crystal & space group & case & theory & result \\
\hline
monoclinic CH$_{2}$ClF & No. 4 & under 4 GPa & rVV10 & wavenumber of the lowest-lying optical phonon at the Brillouin zone centre (negative if imaginary) 96.30 cm^-1 \\
rhombohedral KSbTe$_{2}$ & No. 166 & - & PBEsol+SOC & computed smallest direct gap 0.881 eV \\